- Ti3Re2FeO (#227): r2SCAN energy of formation -0.95 eV/atom
- CoFe2TcO6 (#146): r²SCAN+U with independent particles and r²SCAN+U's gap spread of the onset of absorption between polarisations 0.02 eV, electronic permittivity by independent particles 7.35, absorption coefficient at 589 nm 12.79 per μm, limiting solar efficiency of a film 30 nm thick 13.4 %
- DyS2 (#14): r²SCAN+rVV10 with independent particles and HSE06's gap, at long wavelengths long-wave birefringence by independent particles 0.511, long-wave refractive index by independent particles 2.92
- NaNi3O6 (#12): r²SCAN+U energy of formation -1.04 eV/atom
- ordered ScTe0.5S0.5 (#160): r2SCAN density 4.91 g/cm³, energy above competing phases 41 meV/atom, cohesive energy 5.04 eV/atom, states at Fermi level 0.12 per eV per atom
- Ba2HfTaO6 (#225): r2SCAN net moment 0.00 μB/atom
- Co3Ge2Si (#174): r2SCAN bulk modulus 186 GPa
- Pb2S5 (#5), temperature: 300, bands: hse06, carriers: holes, doping: 19: AMSET (r²SCAN's bands fitted to HSE06's, with spin-orbit coupling) Seebeck coefficient with 10¹⁹ holes per cm³ at 300 K by AMSET 254 μV/K, peak power factor with holes at 300 K by AMSET 14.0 μW/(cm K²), peak power factor with holes at 300 K by AMSET along the best axis 23.9 μW/(cm K²), ratio of the best axis's peak power factor with holes at 300 K by AMSET to the worst axis's at that doping 433.9, peak figure of merit with holes at 300 K for an assumed lattice 0.33
- LiCa7Lu2BiS4F16 (#107): HSE06 with spin-orbit coupling band gap with spin-orbit coupling in HSE06 0.26 eV, spin splitting at the valence edge in HSE06 0.000 meV, linear coefficient of the valence edge's spin splitting in HSE06 0.00 eV Å, share of Rashba's pattern in the valence edge's spins in HSE06 0.00 %, spin splitting at the conduction edge in HSE06 242 meV, linear coefficient of the conduction edge's spin splitting in HSE06 4.38 eV Å
- Lu2HfO5 (#63): PBE0, of the electrons alone, at long wavelengths birefringence 0.049, refractive index 1.846
- LaGaAlN3 (Cc): r2SCAN static permittivity 19.4
- HfZr5C6 (#12): r2SCAN computed band gap 0.00 eV